Calculated properties

Sc3GaC (Pm-3m), species: O2 by r²SCAN => −ΔE_rxn for O2 uptake 12.04 eV per molecule, gravimetric O2 uptake in the first step 7.4 %